Calculated properties

r2SCAN+rVV10 gives the reaction C2H5O* → C2H4 + O* + H* at a full inhibitor layer of ethanol (bound by EtOH → C2H5O* + ½ H2; 6.7 per nm²) on pristine (100) surface of TiN (simulation cell cross-section 1.78 nm²) (remark: this method missed its lab check on layers' densities and losses) an activation energy (E_act) of 2.12 eV, a reaction energy to the adsorbed products of 1.63 eV, a ΔE_rxn (separated products) of 2.04 eV and a reaction energy for desorption of the gaseous product of 0.41 eV.